DFT results

Zn2CdF2Br4 in I4/mmm was studied in r2SCAN meta-GGA (remark: doubtful: it includes the strain energy of another functional's geometry), where its energy of formation equals -1.45 eV/atom.
Within DFT-LDA, PdTeS in Pca21 (remark: doubtful: it includes the strain energy of another functional's geometry) is found to have an energy of formation of -0.30 eV/atom.
Within GGA-PBE, chalcopyrite CdSnP2 is found to have an energy of formation of -0.13 eV/atom. As measured, it has a formation enthalpy of -89.8 kJ/mol.
MgSiO3 in C2/m was studied in revPBE+D3(BJ) (remark: doubtful: it includes the strain energy of another functional's geometry), where its energy of formation equals -2.53 eV/atom. As measured, MgSiO3 (enstatite, Pbca) has a formation enthalpy of -1545.6 kJ/mol (298 K, assessed for consistency with phase equilibria).
Within MACE-MPA-0+D3(BJ) (machine-learned potential), Ta2O5 in Cmmm is found to have an energy of formation of -3.02 eV/atom. When Ta2O5 (orthorhombic) is measured, the formation enthalpy is -2048 kJ/mol.
In4GaAs4Sb in R3m was studied in GGA-PBE (remark: doubtful: it includes the strain energy of another functional's geometry), where its energy of formation equals -0.22 eV/atom.
LiCa3MgB3N6 in R-3m was studied in DFT-LDA (remark: doubtful: it includes the strain energy of another functional's geometry), where its energy of formation equals -1.28 eV/atom.
Within PBEsol+D3, Be2Br3Cl in Cm is found to have an energy of formation of -1.29 eV/atom.